Computed values

crystal; space group; theory; theoretical energy gap [eV]
InGa2Se4; P-42m; DFT-HSE06; 0.00